Simulation summary

1. the reaction CCHCH2CCCHCHC* → CHCHCCCH2CHC* + C* on Ir(111): RPBE//rev-vdW-DF2 (remark: not checked against measurements) Δ_rE for separately adsorbed species 0.49 eV
2. scission of surface-bound CH3C(CH)O into surface-bound CH3CO and CH on Ru(0001): r2SCAN+rVV10//rev-vdW-DF2 (remark: not checked against measurements) Δ_rE for separately adsorbed species -0.31 eV